Simulation summary

formula  system  theory  result
monoclinic (P21/c) ZrO2 with Ba on 6.25% of the cation sites and Nb on 12.5% of the cation sites  stress-free, one quasi-random Zr26Nb4Ba2O64 cell  r2SCAN+rVV10  Born effective charge Z* of Nb (average) 6.18 e; Born effective charge Z* of Zr (average) 5.38 e; Born effective charge Z* of Ba (average) 2.91 e; Born effective charge Z* of O (average) -2.66 e
monoclinic (P21/c) ZrO2 with Sr on 6.25% of the cation sites and Nb on 12.5% of the cation sites  stress-free, one quasi-random Zr26Nb4Sr2O64 cell  r2SCAN+rVV10  Born effective charge Z* of Nb (average) 6.16 e; Born effective charge Z* of Zr (average) 5.36 e; Born effective charge Z* of Sr (average) 2.64 e; Born effective charge Z* of O (average) -2.64 e